Computed values

reaction MoHCp(CO)3* → MoH(CO)3* + (Cp)* on Mo(110) precovered with 11.4 O per nm², simulation cell of 1.75 nm² in the surface plane
functional: harmonic transition-state theory on r²SCAN+rVV10//rev-vdW-DF2
remark: the same calculation in rev-vdW-DF2 missed its lab check on clean surfaces' barriers; a bond is so stretched that an adsorbate may be little more than its pieces; it may split as it lands; the layer has a lower arrangement that the search missed; the barrier may be far too high, as the path may not begin at the reactant's lowest pose; the layer rearranges into a higher form than its reference, and a lower one may exist; DFT didn't follow the whole path; may be too fast, as any rise to the separated fragments isn't counted
log₁₀ of the forward rate constant kf (s⁻¹) at 200 °C: -33.1
log₁₀ of the forward rate constant kf (s⁻¹) at 300 °C: -25.0
log₁₀ of the forward rate constant kf (s⁻¹) at 400 °C: -19.3

gaseous Ge(OH)(OtBu), name: (tert-butoxo)(hydroxo)germanium
functional: CCSD(T)//ωB97X-D3(BJ)
remark: not checked against measurements
ionisation energy (vertical): 9.53 eV
adiabatic IP: 9.08 eV
electron affinity E(optimized neutral) − E(optimized anion): 0.13 eV
vertical photodetachment energy of the anion: 0.59 eV

cubic In2O3, aluminum substitutional on indium (Al_In), charge +1, C2 symmetry, local vibrational mode: the 2nd highest of 2, mostly of atoms other than the defect's Al, in a phonon gap
functional: r2SCAN
remark: may lie within the host's longitudinal optical band
fractional contribution to the mode's kinetic energy from the larger contributor of 2 oxygen atoms 1.93 Å from the defect's aluminum: 0.30
kinetic energy distribution (KED) fraction for the more weakly contributing of 2 O atoms located 1.93 Å from the defect Al: 0.28
fractional contribution to the mode's kinetic energy from the larger contributor of 2 oxygen atoms 2.00 Å from the defect's aluminum: 0.04
fractional contribution to the mode's kinetic energy from the larger contributor of 2 oxygen atoms 1.99 Å from the defect's aluminum: 0.04
kinetic energy distribution (KED) fraction for the more weakly contributing of 2 O atoms located 1.99 Å from the defect Al: 0.04
kinetic energy distribution (KED) fraction for the more weakly contributing of 2 O atoms located 2.00 Å from the defect Al: 0.04

clean anatase TiO2(101), N atom (bonded to 2 C and Si, and to Ti of the surface) of intact adsorbed SiMe3(NMe2), at a coverage of 0.86/nm²
functional: PBEsol ΔSCF on r²SCAN+rVV10 geometries
remark: not checked against measurements
N 1s CLS (reference: N bonded to 2 C and 1 Si in gaseous TMSDMA): 0.49 eV

monoclinic ZrO2 [P2_1/c], chlorine substitutional on oxygen (Cl_O), O site with 3 Zr ligands, mean bond length 2.09 Å, net spin moment 0 μB when the charge is +3 and 1 μB when it is +2, metastable geometry at charge +2
functional: r²SCAN + one-dimensional multiphonon theory with HSE06 coupling
remark: it has rearranged away from the named sites; the same atoms are lower as another defect; one charge is never the lowest (negative U); one vibration describes it poorly; one charge would lose its carrier to a band; from an extrapolated curve; near or past the s-wave limit, so it only shows fast capture; such values missed their lab check badly, and real capture can be far faster
electron trapping cross-section at 300 K, direct multiphonon mechanism, trap charge +3 before capture: 3.1e-14 cm²

amorphous In-Ga-Zn oxide (In:Ga:Zn = 5:1:3), Zn atom (bonded to 4 O at 1.96 to 2.08 Å), defect-free, quenched sample 5
functional: HSE06 on r²SCAN geometries
remark: such values missed their lab check; a learned potential made the glass
C_Q(⁶⁷Zn): -9.1 MHz

SnF4 (001), reaction Sn* + 4 F* + NH3(g) → Sn vacancy + SnF3(NH2)(g) + HF(g) at a top Sn atom (originally bonded to 6 F), lateral cell area of 1.65 nm²
functional: rev-vdW-DF2//r²SCAN+rVV10
remark: r2SCAN+rVV10 missed its lab check on which materials etch
overall energy of reaction per atom etched: 3.55 eV

Si(001)-(2×1) with all other surface sites capped by H, reaction Si4H10(g) → Si2H5* + Si2H5* (dissociative adsorption) at neighbouring atoms of two dimers in one row (bare Si and bare Si), 2.36 nm² slab cell
functional: RPBE//r²SCAN+rVV10
remark: not checked against measurements
energy of adsorption before reaction, with negative values for bound states: 0.28 eV
E(product) − E(separated reactants): -1.58 eV

amorphous InGaZnO4 with 6.9 OH per nm², band of the Si-O stretch of O bonded to Ga and Si (one mode per cell) at the reacting site before the step O-Si(SiCl3)Cl2* + H2O → O-Si(SiCl3)Cl(OH)* + HCl (earlier: Si2Cl6 binds at O-H and loses Cl as HCl; SiCl3 = trichlorosilyl), 1.2 nm² cell
functional: PBEsol
remark: such values missed their lab check in r2SCAN+rVV10; one small patch, and a learned potential made the glass
harmonic normal-mode frequency: 1043 cm^-1

reaction TiF4* → TiF3* + F* on Al-terminated γ-TiAl(110) precovered with 3.7 CH3CH(CH2)CH3 per nm², simulation cell of 1.37 nm² in the surface plane
functional: optB88-vdW//rev-vdW-DF2
remark: the same calculation in rev-vdW-DF2 missed its lab check on clean surfaces' barriers; the surface itself rearranges; may include a further rebuilding of the surface; any barrier to entering the layer is left out
energy of the activated complex relative to the reactant in the gas phase: -1.18 eV

bare Co(0001), ordered monolayer of the phosphonic acid C12H11O3P (R-PO(OH)2 → RPO3H* + ½ H2, R = biphenyl-4-yl), 3.81 molecules per nm², 2 per cell
functional: r²SCAN+rVV10 on rev-vdW-DF2 geometries
remark: this kind of calculation missed its lab check; such changes were mostly too negative
ΔΦ: -2.43 eV

alpha-quartz GeO2, aluminum substitutional on germanium next to hydrogen in an interstitial position (Al_Ge–H_i), charge +1, spin 1/2, about C1 symmetry, nucleus: Ge with 4 O at 1.73 to 1.74 Å, 3.56 Å from the atom with the most spin
functional: PBEsol on HSE06 geometries
remark: HSE06, which gave the structure, may spread the hole too far
⁷³Ge NQCC (eQV_zz/h): -7.44 MHz
net spin within the atom's Voronoi cell: -0.002 electrons

Ge dangling bond backed by two Si and one Ge near the interface of SiO2 on relaxed Si0.25Ge0.75(001), 0.9 Å into the Si0.25Ge0.75 from interface 1, total charge +1, reaction: Ge-H → bare Ge + H in a nearby bond
functional: HSE06
remark: one path at one site in one model; an end point may not be fully relaxed; the products have a lower arrangement; this method missed its lab check
final-state energy relative to the neutral passivated site and a hole at the Si0.25Ge0.75 valence-band maximum: 2.22 eV

aqueous half-reaction [TiOF3(OH)]²⁻ + H⁺ + e⁻ ⇌ [TiF3(OH)2]²⁻
functional: ωB97M-V/SMD//B3LYP-D4 with no outer waters
remark: this method missed its lab check; the method's mean absolute error on like measurements is 0.49 V
standard redox potential (vs. SHE): -0.64 V

bare Ta(110), ordered monolayer of the alcohol C8H18O (R-OH → RO* + ½ H2, R = octyl), 5.21 molecules per nm², 2 per cell
functional: rev-vdW-DF2
remark: not checked against measurements
per-molecule reaction energy ΔEr (from the uncoated surface and gaseous reactant, ΔEr < 0 favorable): -2.66 eV
SAM formation energy per area vs the unfunctionalized surface and gas-phase precursor (favorable when negative): -13.9 eV/nm²
φ (uncoated substrate): 5.00 eV

zinc blende Zn0.67Mg0.33O with S on 2.08% of the anion sites, relaxed lattice parameters and positions (zero stress), one Zn32Mg16O47S SQS, no configurational averaging
functional: r2SCAN
remark: not checked against measurements
ΔE relative to wurtzite: 27.3 meV per formula unit

wurtzite CdS, palladium in an interstitial position (Pd_i)
functional: r²SCAN+rVV10 with HSE06 band edges
remark: a lower state may be missing
zero-phonon energy for electron capture at a centre of charge +1: 1.41 eV
E_rel (e⁻ capture at q = +1): 0.40 eV
mean phonon energy of the q → q − 1 electron-capture transition with q = +1: 27 meV
Huang–Rhys factor S (lower bound, electron capture, q = +1): 15.0
classical barrier for nonradiative electron capture in the +1 charge state: 0.64 eV
emission linewidth at 300 K for electron capture by the +1 charge state: 0.35 eV

amorphous In-Ga-Zn oxide (In:Ga:Zn = 1:3:6), Ga atom (bonded to 4 O; 2.46 Å from the defect) at an O vacancy (charge +2; the missing O was bonded to 1 Ga and 3 Zn; nearest metals Zn at 2.0 Å, Zn at 2.1 Å, Zn at 2.1 Å, Ga at 2.5 Å and Zn at 3.2 Å)
functional: r2SCAN
remark: not checked against measurements; a learned potential made the glass; without the cell's charged background, about 0.2 eV higher per unit of positive charge; with the core hole its sign may differ
initial-state Ga 1s core-level binding energy shift relative to the Ga average in the defect-free film: 0.24 eV
initial-state Ga 1s core-level binding energy shift relative to the same atom in the defect-free structure: 0.35 eV

free-standing wurtzite (P6_3mc) ZnO(0001) slab with 10 cation layers, OH⁻/H⁺ adsorbed on the positive/negative polar surface, 2 of each per 2×2 supercell of area 36 Å²
functional: PBEsol on r²SCAN+rVV10 geometries
remark: not checked against measurements
surface energy γ (mean of both faces, relative to the crystal and free H2O at 0 K): 0.46 J m⁻²
relative energy (bulk P63mc wurtzite plus free H2O at 0 K set to zero): 52.0 meV per cation
energy of reaction of the pristine film with H2O, per charge pair formed on its faces (negative if exothermic): -3.021 eV

gaseous Cr(CO)5(PH3), name: pentacarbonyl(phosphine)chromium
functional: ωB97M-V//ωB97X-D3(BJ)
Cr 3d component of the MO emptied upon vertical ionization: 69 %
O 2p component of the MO emptied upon vertical ionization: 16 %
C 2p component of the MO emptied upon vertical ionization: 10 %
RMS radius of the vertically ionized orbital: 1.7 Å

c-Ge (Fd-3m) containing 1.4×10²¹ Be atoms per cm³ on lattice sites (3.12 at.%), non-SOC calculation, ordered array of neutral impurities, host at its undoped r2SCAN lattice constants, conduction band edge defined at L
functional: TASK on r²SCAN geometries
remark: not checked against measurements
conduction valley offset ΔEΓ from the band edge (undoped host): -0.077 eV
Gamma-valley energy shift with respect to the CB edge due to doping: 0.106 eV
energy separation of the Δ valley at 0.81 ΓX from the conduction band edge in the undoped material: 0.439 eV
(EΔ − Ec)_doped − (EΔ − Ec)_undoped for the conduction valley at k = 0.81 ΓX: -0.064 eV

H* on W(100), H at its most stable site, 1.2 atoms/nm²
functional: r²SCAN+rVV10 on rescaled rev-vdW-DF2 geometries
remark: the same calculation in rev-vdW-DF2 missed its lab check on pure metals
ΔE_ads for ½ H2(g) + * → H* (negative if exothermic): -1.02 eV

m-HfO2, niobium substitutional on hafnium next to nitrogen in an interstitial position (Nb_Hf–N_i), charge -1, spin 1/2, about C1 symmetry, nucleus: Hf with 7 O at 2.03 to 2.86 Å and 1 N at 2.18 Å, 3.53 Å from the atom with the most spin
functional: HSE06
remark: this charge is never the stable one
net spin within the atom's Voronoi cell: 0.008 electrons
s-projected spin magnetization within the atom's PAW sphere: 0.001 electrons
Nd↑ − Nd↓ in the atom's PAW sphere: 0.007 electrons

reaction 3 MoO2Br2(g) + 12 SiH3Cl(g) → MoSi2(s) + 2 MoOBr3(g) + 6 SiCl2(g) + 4 SiO(g) + 18 H2(g)
functional: CCSD(T) with measured sublimation enthalpies and rev-vdW-DF2's formation energy of the solid
change in enthalpy on reaction, ΔH, at 298 K: 11.08 eV